{"formula": "PbHgS₂", "sg": "No. 160", "xc": "r2SCAN", "computed E_g^dir [eV]": 1.183}
{"formula": "InGaSb₂", "sg": "No. 156", "xc": "PBEsol", "cell volume per atom [Å^3/atom]": 31.4}
{"formula": "Mg₂HfSiAs₄", "sg": "No. 82", "case": "point defect Ga_Si, 1 in every 4 substituted", "xc": "PBEsol", "substitutional energy [eV]": 0.67}
{"formula": "ZnSnAsP (010)", "sg": "No. 9", "case": "slab thickness = 4.1 Å", "xc": "r2SCAN+rVV10", "VBM depth below vacuum [eV]": 5.41}